Calculated properties

## K₂TeOF₄ in #63, (010) surface plane
r²SCAN+rVV10 results
surface energy σ: 0.18 J/m²